We ran MACE-MPA-0 (machine-learned potential) on monoclinic InLi$_{2}$Na$_{3}$O$_{4}$ [C2, no. 5] and found that its formation energy is -1.54 eV per atom. When Ba3SrHf2Se8 [C2] is calculated with ωB97X, the calculated band gap is 7.86 eV.